Q: What does r2SCAN+rVV10 give for a freestanding (101)-oriented monoclinic Hf₀.₅Zr₀.₅O₂ (P21/c) thin film with a thickness of 8 cation layers (cations ordered in alternating Hf and Zr planes, 2 H₂O per surface, in-plane cell area 41 Å²) (remark: not checked against measurements)?
A: The average bond length of 3-fold coordinated surface O is 2.10 angstrom, the ⟨q_Bader⟩ of surface O_3c is -1.31 e, the mean surface M–(μ_1-OH) distance is 2.01 angstrom, the avg. OH Bader charge (at the surface, bound to 1 cation) is -0.66 e, the mean surface M–(μ_2-OH) distance is 2.15 angstrom and the mean Bader charge of surface μ_2-OH is -0.69 e.